Computed values

Task: estimate the PBE+D3(BJ) result for a sheet of TaSTe (space group R3m) (2 layers) (remark: doubtful).
Answer: work function 4.80 eV

Q: What does DFT (LDA) give for the (11-20) surface of CoPt (space group R-3m) (6.6 Å film)?
A: The work function is 5.16 eV.

Q: What does DFT (r2SCAN) give for the (110) face of IrInBi (space group F-43m) (4.6 Å film)?
A: The work function is 4.33 eV.

Q: What does revPBE give for the (001) face of NaCl-type SnP (16.8 Å film)?
A: The work function is 4.22 eV.

Q: What does DFT-PBE give for the (010) face of TiIrO4 (space group Cmmm) (6.5 Å film)?
A: The work function is 6.02 eV.

Q: What does DFT-PBEsol give for the (101) face of Na2Au (space group I4/mcm) (4.3 Å film)?
A: The work function is 2.86 eV.

Q: What does DFT-PBEsol give for the (100) surface of CeNi2Ge2 (space group I4/mmm) (4.1 Å film)?
A: The work function is 4.15 eV.

Q: What does DFT-PBEsol give for the (11-20) face of theta-TaN (4.4 Å film)?
A: The work function is 4.22 eV.
In experiments on TaN (phase not stated), the work function is 4.3 eV (film, approximate, gate metal).